First-principles data

## near-interface Si vacancy at nitrided SiO2 on the polar faces of 4H-SiC, 3.2 Å deep on the 4H-SiC side of interface 1, nitrided SiO2/Si-face 4H-SiC(0001)
HISS results
remark: one site in one model; a metastable level in HSE06; the same calculation in HSE06 missed its lab check
transition level above valence band of 4H-SiC (-1/-2): 2.58 eV

## Cu substituting for one Ru atom at a depth of 0.3 Å in Ru(10-11)
rev-vdW-DF2 results
height of Cu above the clean surface's top atoms: -0.23 Å
displacement of Cu from the lattice site: 0.07 Å
distance from Cu to the nearest Ru: 2.62 Å
Bader charge of Cu: 0.02 e
largest displacement of a host atom: 0.06 Å

## antiparallel bilayer of MgCl2 on GaS with its upper layer shifted 5/6 of the cell's long diagonal from AbbA AcB stacking, sites lettered bottom to top, anions in capitals, strained to a common lattice, AbbA BaC at 1/3
r2SCAN+rVV10 results
remark: not checked against measurements
energy relative to AbbA BaC stacking: 32.84 meV per unit cell
interlayer spacing between the facing atomic planes: 3.515 Å
electrostatic potential step (vacuum above minus below): 55.5 mV

## reaction H2O2* → 2 OH* on Rh(111) precovered with 1.9 (MeCp) per nm², slab area 1.57 × 10⁻¹⁴ cm² per cell
optB88-vdW//rev-vdW-DF2 results
remark: the same calculation in rev-vdW-DF2 missed its lab check on clean surfaces' barriers
activation barrier from the adsorbed reactant: 0.02 eV
reverse activation barrier from the separately adsorbed products: 2.81 eV

## alpha-quartz GeO2 (P3_121, no. 152), Al_Ge-Y_Ge, charge 0, atom: Al with 4 O at 1.70 to 1.87 Å, part of the defect
PBEsol ΔSCF on r2SCAN geometries results
remark: such values missed their lab check, which had only other elements
core-level Al 2p binding-energy shift (relative to Al on Ge's site at charge -1): 1.53 eV

## P21/c Hf0.25Zr0.75O2 with 6.25% of the cations replaced by Sr, charge-balanced by O vacancies at 3.12% site concentration, fully relaxed, single Zr23Hf7Sr2O62 SQS
r2SCAN meta-GGA results
remark: not checked against measurements
mean optical permittivity: 4.67

## InGaZnO4 (P2/m, no. 10), N_O-V_Zn, cation-ordered cell, O site with 2 Ga + 2 Zn neighbours and average bond length 1.99 Å, M = 2 μB at charge +1, M = 1 μB at charge 0
HISS results
remark: one charge is never the lowest (negative U)
mass-weighted displacement ΔQ between the charge states (+1/0): 3.03 amu^½ Å
largest displacement of an atom between the charge states (+1/0): 0.18 Å

## anatase TiO2 with 2 Al for Ti and 1 O vacancy in 32 formula units, lowest arrangement found, stress-free, space group C2/m, the ideal anatase cell's axes a ≤ b
DFT-LDA results
remark: the same calculation in PBEsol on the r2SCAN+rVV10 structure missed its lab check
optical permittivity along a: 6.50
optical permittivity along b: 6.37
optical permittivity along c: 5.98

## HfO2 + 6.25 at.% Ba + 12.5 at.% Ta (cation basis), orthorhombic Pbca, antipolar, fully relaxed, single Hf26Ta4Ba2O64 SQS
DFT-LDA results
remark: not checked against measurements
calculated band gap (counting any defect levels): 2.82 eV

## CoSi2 (Fm-3m, no. 225), vacancy-mediated migration of Zn, on the Si sublattice, in a pair with one Si vacancy
RPBE on r2SCAN geometries results
remark: the same calculation in r2SCAN missed its lab check; a structure wasn't relaxed in its final electronic state; an upper bound
activation energy of diffusion at a fixed vacancy concentration: 1.18 eV

## monoclinic HfO2 (P21/c), Sc on Hf's site next to Ta on Hf's site, charge -1, spin 1/2, about C1 symmetry, nucleus: Hf with 7 O at 2.04 to 2.24 Å, 3.42 Å from the atom with the most spin
r2SCAN on HSE06 geometries results
remark: hardly checked against measurements for such a metal; the isotropic part lacks core polarization
isotropic ¹⁷⁷Hf hyperfine coupling a: 19.6 MHz
axial ¹⁷⁷Hf hyperfine coupling b (A∥ = a + 2b): -0.29 MHz

## Si diffusion along the Σ = 5 symmetrical [001] tilt boundary on the (210) plane in body-centred cubic W
RPBE results
remark: the same calculation in r2SCAN missed its lab check; may depend on the cell's width
activation energy including any defect formation (along [001]): 3.28 eV
activation energy in the easiest direction minus the bulk's: -1.40 eV
activation energy in the easiest direction minus the bulk's, plus the segregation energy: -3.54 eV